Within r2SCAN + SOC, HfAg₂F₆ (space group P2₁/c, No. 14) is found to have a spin splitting ΔEVB of 0.00 meV, a coefficient α of the SOC-induced valence-band spin splitting of 0.00 eV Å, a conduction-band spin splitting Δc of 0.00 meV and a spin-splitting coefficient α for conduction electrons of 0.00 eV Å.
Within r2SCAN + SOC, Hg₂MgTe₃ (space group Cc, No. 9) is found to have a spin splitting ΔEVB of 3 meV, a coefficient α of the SOC-induced valence-band spin splitting of 0.32 eV Å, a conduction-band spin splitting Δc of 0.00 meV and a spin-splitting coefficient α for conduction electrons of 0.22 eV Å.
Ag₂BaGeSe₂S₂ (space group C2, No. 5) was studied in r2SCAN + SOC, where its spin splitting ΔEVB equals 0.00 meV, its coefficient α of the SOC-induced valence-band spin splitting equals 0.06 eV Å and its conduction-band spin splitting Δc equals 0.00 meV.
Within r2SCAN + SOC, CH₅NTeZn (space group Pbca, No. 61) is found to have a spin splitting ΔEVB of 0.00 meV, a coefficient α of the SOC-induced valence-band spin splitting of 0.00 eV Å, a conduction-band spin splitting Δc of 0.00 meV and a spin-splitting coefficient α for conduction electrons of 0.00 eV Å.
Within r2SCAN + SOC, WTiZnO₆ (space group P3̄1c, No. 163) is found to have a spin splitting ΔEVB of 0.00 meV, a coefficient α of the SOC-induced valence-band spin splitting of 0.00 eV Å, a conduction-band spin splitting Δc of 0.00 meV and a spin-splitting coefficient α for conduction electrons of 0.00 eV Å.
C₁₂H₁₈N₂O₄ (space group P2₁, No. 4) was studied in r2SCAN + SOC, where its spin splitting ΔEVB equals 0.00 meV and its conduction-band spin splitting Δc equals 0.00 meV.
C₁₆H₁₄CdN₆ (space group P2₁/c, No. 14) was studied in r2SCAN + SOC, where its spin splitting ΔEVB equals 0.00 meV, its coefficient α of the SOC-induced valence-band spin splitting equals 0.00 eV Å, its conduction-band spin splitting Δc equals 0.00 meV and its spin-splitting coefficient α for conduction electrons equals 0.00 eV Å.
Within r2SCAN + SOC, CaSeO₄ (space group I4₁/amd, No. 141) is found to have a spin splitting ΔEVB of 0.00 meV, a coefficient α of the SOC-induced valence-band spin splitting of 0.00 eV Å, a conduction-band spin splitting Δc of 0.00 meV and a spin-splitting coefficient α for conduction electrons of 0.00 eV Å.
Within r2SCAN + SOC, tetragonal Ru₂Ge₃ is found to have a spin splitting ΔEVB of 0.00 meV and a conduction-band spin splitting Δc of 0.00 meV.
Cs2NiH4 (space group I4/mmm) was studied in r2SCAN + SOC, where its spin splitting ΔEVB equals 0.00 meV, its coefficient α of the SOC-induced valence-band spin splitting equals 0.00 eV Å, its conduction-band spin splitting Δc equals 0.00 meV and its spin-splitting coefficient α for conduction electrons equals 0.00 eV Å.
In₂ZnCl₂F₂ (space group C2/m, No. 12) was studied in r2SCAN + SOC, where its spin splitting ΔEVB equals 0.00 meV, its coefficient α of the SOC-induced valence-band spin splitting equals 0.00 eV Å, its conduction-band spin splitting Δc equals 0.00 meV and its spin-splitting coefficient α for conduction electrons equals 0.00 eV Å.
Within r2SCAN + SOC, C10H8FeN4O2 (space group P-1) is found to have a spin splitting ΔEVB of 0.00 meV, a coefficient α of the SOC-induced valence-band spin splitting of 0.00 eV Å, a conduction-band spin splitting Δc of 0.00 meV and a spin-splitting coefficient α for conduction electrons of 0.00 eV Å.
Cu₃CsS₂ (space group P3̄m1, No. 164) was studied in r2SCAN + SOC, where its spin splitting ΔEVB equals 0.00 meV, its coefficient α of the SOC-induced valence-band spin splitting equals 0.00 eV Å, its conduction-band spin splitting Δc equals 0.00 meV and its spin-splitting coefficient α for conduction electrons equals 0.00 eV Å.
C₈H₅CuN₂O₂ (space group P2₁/c, No. 14) was studied in r2SCAN + SOC, where its spin splitting ΔEVB equals 0.00 meV, its coefficient α of the SOC-induced valence-band spin splitting equals 0.00 eV Å, its conduction-band spin splitting Δc equals 0.00 meV and its spin-splitting coefficient α for conduction electrons equals 0.00 eV Å.
Within r2SCAN + SOC, YBaKBr₆ (space group P3̄1c, No. 163) is found to have a spin splitting ΔEVB of 0.00 meV, a coefficient α of the SOC-induced valence-band spin splitting of 0.00 eV Å, a conduction-band spin splitting Δc of 0.00 meV and a spin-splitting coefficient α for conduction electrons of 0.00 eV Å.
Be₄Na₁₀Si₄O₁₇ (space group P4̄3m, No. 215) was studied in r2SCAN + SOC, where its spin splitting ΔEVB equals 0.00 meV and its conduction-band spin splitting Δc equals 0.00 meV.